First-principles data

yttrium monotelluride (Pm-3m) | DFT (PBEsol) | E_f -1.27 eV per atom
BiPbTl3 (I4mm) | r²SCAN+rVV10 | E_f 0.00 eV per atom
Nb2BN (Cmcm) | DFT (r2SCAN) | E_f -1.07 eV per atom
V8H3 (I-4m2) | DFT (r2SCAN) | E_f -0.13 eV per atom